r2SCAN meta-GGA gives LiAg₇ (#225) a DOS within ~0.4 eV of E_F of 0.284 states/eV per atom.

DFT-LDA predicts that a (11-20)-oriented AlInO₃ surface (#161) (film thickness 5.2 Å) has a theoretical lowest direct bandgap of 1.546 eV.

optB88-vdW predicts that the Pb_Zr defect (next to 6 N) in Zr₃CN₂ (#164) (1 of 12 replaced) (remark: doubtful: it includes the strain energy of another functional's geometry) has a ΔE_sub of 6.81 eV.

DFT-LDA gives Zr substituting for Nb in NbSi2 (P3112) (1 in 9) a DOS within ~0.4 eV of E_F of 0.303 states/eV per atom.